Computed values

- HfZrO4 (space group Pc), Ti on Hf's site next to Y on Zr's site, an ordered alloy: DFT-HSE06 E_bind (Fermi energy at mid-gap, positive means attraction) 0.14 eV, E_bind (Fermi energy at the conduction band edge, positive means attraction) -0.27 eV, E_bind (neutral pair from neutral constituents, positive means attraction) 0.26 eV
- 4H-SiC, gallium–fluorine defect pair (Ga_Si–F_i): DFT-HSE06 E_bind (Ga_Si^{-} + F_i^{+} → (Ga_Si–F_i)^{0}, positive means attraction) 0.54 eV, E_bind (Ga_Si^{-} + F_i^{-} → (Ga_Si–F_i)^{2-}, positive means attraction) -0.33 eV